DFT results

* tetragonal AlSc3Ru2 (P4/mmm): GGA-PBEsol heat of formation -0.56 eV atom⁻¹